DFT results

Al3As2GaIn2P4 [C2]
functional: DFT-PBEsol
V/N: 22.7 A^3/atom

CaRb2Se4Zn2 [C2/m]
functional: BEEF-vdW
remark: doubtful
direction-averaged hole mass mh (harmonic mean): 0.868 m₀

Ir4Ru5 (100) surface [I4/mmm], 4.0 Å film
functional: DFT-r2SCAN
mean nearest-neighbour distance: 2.509 Å
slab thickness d between the centres of the outermost atoms: 2.485 Å
shortest interatomic distance: 2.435 Å

As4S3Sc8 [C2/m], Zr replacing Sc (Zr_Sc) (next to 2 As and 3 S), 1 in 16
functional: DFT-r2SCAN
electronic density of states near the Fermi level (within about 0.4 eV): 0.407 states/eV per atom

Rh6Si4Y [P-6m2], Fe replacing Rh (Fe_Rh) (4-fold site), 1 in 18
functional: DFT-r2SCAN
length of lattice vector a: 6.940 Å
unit cell dimension c: 3.763 Å
mean dopant-site bond length (CN = 4): 2.379 Å
change in cell volume per atom: -0.695 %

CoNiRuV [Pmmm], Ag replacing Ru (Ag_Ru), 25% Ag
functional: DFT (LDA)
electronic density of states near the Fermi level (within about 0.4 eV): 0.992 states/eV per atom
DOS spin polarization near EF: -7.78 %
net magnetic moment of the simulation cell (spin only): 1.934 μB
maximum site-projected spin moment: 0.481 μB

SrAl, (10-10) film, about 12 Å thick, with In for the outermost Al
functional: HISS+SOC
electronic density of states near the Fermi level (within about 0.2 eV): 0.780 states/eV per atom

Cu2Ga9Y3 [C2/m]
functional: DFT-PBEsol
electronic density of states near the Fermi level (within about 0.4 eV): 0.332 states/eV per atom